Calculated properties

- Sr2PdAg3 (space group Cm): r2SCAN crystal density 6.82 g/cm3, E_hull (compound itself excluded from the hull) 18 meV atom⁻¹, atomization energy per atom 3.08 eV atom⁻¹, Fermi-level density of states 0.37 per eV per atom
- delafossite CuRhO2 (space group R-3m): r2SCAN crystal density 7.04 g/cm3, E_hull (compound itself excluded from the hull) -36 meV atom⁻¹, atomization energy per atom 4.56 eV atom⁻¹
- Mg2SnS4 (space group I4/mmm): LDA crystal density 3.62 g/cm3, Fermi-level density of states 0.17 per eV per atom [experiment: Mg2SnS4 (orthorhombic, Pnma): density = 3.237 g/cm³ (single crystal, calculated from X-ray cell)]
- Li2Cu3Al (space group P-62m): r2SCAN crystal density 5.12 g/cm3, atomization energy per atom 3.12 eV atom⁻¹, Fermi-level density of states 0.302 per eV per atom
- tellurium(IV) oxide (TeO2) (space group P2_1/c): r2SCAN+rVV10 crystal density 4.84 g/cm3, E_hull (compound itself excluded from the hull) 99 meV atom⁻¹, atomization energy per atom 3.76 eV atom⁻¹ [experiment: TeO2 (P41212): cohesive energy = 241.8 kcal/mol, or 3.495 eV per atom; TeO2 (phase not stated): density = 5.91 g/cm³ (one of two forms listed, form not named)]
- Bi2HgS4 (space group Fd-3m): r2SCAN+D4 crystal density 6.59 g/cm3, E_hull (compound itself excluded from the hull) 62 meV atom⁻¹ [experiment: Bi2HgS4 (grumiplucite, C2/m): density = 7.02 g/cm³ (calculated from X-ray cell)]
- Mg2Ir3Al2 (space group I4/mmm): r2SCAN crystal density 10.90 g/cm3, E_hull (compound itself excluded from the hull) 21 meV atom⁻¹, atomization energy per atom 5.35 eV atom⁻¹, Fermi-level density of states 0.14 per eV per atom
- Ag2PbZnS4 (space group I-4): r2SCAN+rVV10 crystal density 5.48 g/cm3, E_hull (compound itself excluded from the hull) 111 meV atom⁻¹, atomization energy per atom 3.28 eV atom⁻¹